Simulation summary

Si(111) bearing one H on each top Si atom, 5.2 per nm² of these then exchanged for Cl, one impact of a neutral 25 eV Ar atom, incident at 0° to the surface normal, trajectory 1.16 Å from Cl (height 2.0 Å above the top) and 1.16 Å from Si (depth 0.1 Å below the top), 0 K slab, snapshot at peak projectile force by r²SCAN+rVV10 on r²SCAN geometries (remark: not checked against measurements; one trajectory, not a mean) → E$_{pot}$ − E$_{pot}$(slab at rest, projectile at ∞) 7.94 eV